Compound & Space group & Case & Functional & Remark & Result \\
\hline
TiN(111), with a full layer of O in the places of the next N, and H on one O in three & - & N atom (in C6H19N2Si, which has no bond to the surface; bonded to 2 C and Si) of reacted SiMe2(NMe2)2 (turned into C6H19N2Si (with H from the slab, with no bond to the surface)), coverage 1.08 per nm² & RPBE ΔSCF on r2SCAN+rVV10 geometries & not checked against measurements; an idealized termination; other products may be lower; the hole is probably overscreened in this small cell; a charge-transfer final state, so the main line may lie higher & work-function-corrected N 1s BE shift (adsorbate-free surface Φ added) relative to N bonded to 2 C and Si in gas-phase Me2Si(NMe2)2 0.31 eV \\
cyclo[CH$_2$CH$_2$CH$_2$CH$_2$CHCH](a) → cyclo[CH$_2$CH$_2$CH$_2$CHCHCH](a) + H(a) step on a Mo$_5$Si$_3$(110) slab with Si termination & - & - & RPBE//rev-vdW-DF2 & not checked against measurements & reaction energy at infinite separation of the adsorbed species 0.43 eV \\
amorphous phase of In-Ga-Zn-O with 1:3:6 cation stoichiometry & - & O atom (of a hydroxyl; neighbours Zn at 2.03 Å (which has 4 O), Zn at 2.11 Å (5 O), In at 2.28 Å (5 O); H at 1.002 Å; 1.0 Å from the defect) at interstitial H (charge +1; as a hydroxyl; nearest metals Zn at 2.4 Å, Zn at 2.5 Å, Zn at 2.7 Å, Ga at 2.9 Å and In at 2.9 Å) & LAK on r2SCAN geometries & such values missed their lab check; a learned potential made the glass & C_Q(¹⁷O) -4.06 MHz; quadrupolar asymmetry 0.26 \\
antipolar orthorhombic (Pbca) ZrO2 with Si on 12.5% of the cation sites, with the dopants clustered on neighbouring sites & - & relaxed lattice, Zr$_{28}$Si$_4$O$_{64}$ simulation cell & r2SCAN meta-GGA & not checked against measurements; the monoclinic phase is strongly distorted & total energy relative to monoclinic 99.9 meV per formula unit \\
amorphous SiO$_2$ with 4.1×10¹⁴ OH/cm² & - & reaction O-[C5H13O2Si]* + HfI4 → O-HfI3* + [C5H13O2Si]I at a full inhibitor layer of trimethoxy(propyl)silane (bound by Si(nPr)(OMe)3 + H* → SiC5H13O2* + CH4O; 2.8 per nm²), less one molecule per cell,, in-plane cell area 1.45 nm² & r2SCAN+rVV10 & not checked against measurements; one patch of a glass that a learned potential made; the slab has a lower form & ΔE$_{TS}$ (vs. separated reactants) 0.82 eV; E$_{TS}$ − E$_{IS}$, with the adsorbed state as initial state (IS) 2.21 eV; adsorbed-product state energy with respect to the isolated reactants -0.34 eV; E(separated products) − E(separated reactants) 0.51 eV \\
β-ZrF4(100) & - & ligand transfer F* + Si(CH3)3(NMe2) → NMe2* + SiF(CH3)3, which hands NMe2 to a top Zr atom (originally bonded to 6 F), 1.54 nm² cell & r2SCAN+rVV10 & - & new nitrogen–zirconium bond length in the product 1.99 Å \\
transition state in the aqueous cleavage of the Si-Si bond of Si(SiH3)(OH)2-SiH3 (a cluster model of silicon) by HCl & - & 3 further explicit waters, etchant at 1 mol/L, its parts already together, direct path with no adduct; at this point: Si-Cl forms, Si-Si breaks and 3 H transfers & ωB97M-V/SMD//B3LYP-D4 & - & Wiberg bond index of the Si–Si bond to the leaving group 0.10; partial charge on the central Si from IAO population analysis 1.29 e; IAO-derived partial atomic charge on the Si being displaced -0.28 e; Wiberg bond index (WBI) for the incipient Si–Cl bond 0.84 \\
SiCO glass without hydrogen (carbon content 9 at.%, represented by Si$_{42}$C$_{10}$O$_{64}$) & - & one CH4 molecule, transition-state structure in a ring of 8 Si, 2 C and 6 O atoms at the bottleneck of a single cell, with a closest contact of 2.03 Å (H–O), centered 1.42 Å from the nearest atom in the unperturbed amorphous network & r2SCAN+rVV10 & the glass is a bond-switching model & harmonic vibrational frequency of the guest's highest mode with the glass atoms frozen 3310 cm⁻¹; rigid-host harmonic frequency ω of guest mode 2 (in descending order of frequency) 3250 cm⁻¹; rigid-host harmonic frequency ω of guest mode 3 (in descending order of frequency) 3190 cm⁻¹; 4th highest harmonic vibrational wavenumber of the guest in the rigid glass 3080 cm⁻¹; 5th highest harmonic vibrational wavenumber of the guest in the rigid glass 1630 cm⁻¹; 6th highest harmonic vibrational wavenumber of the guest in the rigid glass 1550 cm⁻¹ \\
clean copper (111) surface & - & reaction RuO4 → RuO3* + O* at a full inhibitor layer of trichloro(propyl)silane (bound by Si(nPr)Cl3 → SiC3H7Cl2* + Cl*; 2.0 per nm²), less one molecule per cell,, cell footprint 1.48 nm², gas pressure set to 10 Pa & transition-state theory on rev-vdW-DF2//r2SCAN+rVV10 & not checked against measurements; its electronic state is in doubt; the inhibitors move aside, over an unknown barrier; with estimated vibrations & Arrhenius activation energy referenced to the adsorbed state at 250 °C 0.75 eV; log10 of the rate constant from the adsorbed state in s⁻¹ at 250 °C 5.9; log10 of the rate constant of the reverse reaction in s⁻¹ at 250 °C 10.6; log10(forward TOF / s⁻¹) at 250 °C, without the back reaction 4.2 \\
Be-Ti co-doped wurtzite GaN with 12.5% Be and 12.5% Ti on the cation sites & - & zero external stress, random alloy modelled by one Ga$_{36}$Be$_6$Ti$_6$N$_{48}$ SQS & HSE06 hybrid DFT & the same calculation in r2SCAN+rVV10 missed its lab check & optical dielectric constant normal to the c-axis 5.43; electronic contribution-only relative permittivity ε$_∞$,33, 3 ∥ c 5.64 \\
V_O–N complex near the a-Al$_2$O$_3$/bixbyite In$_2$O$_3$(001) interface & - & distance to interface 1: 7.3 Å, bixbyite In$_2$O$_3$ side & HISS & one site in one model; a metastable level in HSE06; the same calculation in HSE06 missed its lab check & thermodynamic charge transition level ε(+2/+1) above the valence-band maximum of bixbyite In$_2$O$_3$ 2.30 eV; thermodynamic charge transition level ε(+1/0) above the valence-band maximum of bixbyite In$_2$O$_3$ 1.84 eV \\
HfSi & Pnma & hop of a host Si atom into an adjacent Si vacancy, 3.77 Å hop along (0, 1, 0) in fractional coordinates & LAK + a wind-force scattering model & the same calculation in r2SCAN missed its lab check; its sign is often wrong in transition metals & wind effective charge–resistivity product K for current along the hop direction (negative if the atom is pushed with the electrons) 282 μΩ cm \\